Bi1 Ge1 Se4 (#13) by r²SCAN+rVV10 -> enthalpy of formation -0.30 eV/atom